Calculated properties

Q: What does DFT (r2SCAN) give for Hf₂RhZn (P4/mmm)?
A: The reflectance at 450 nm is 44 %, the reflectance at 550 nm is 53 %, the reflectance at 633 nm is 53 % and the reflectance at 650 nm is 53 %.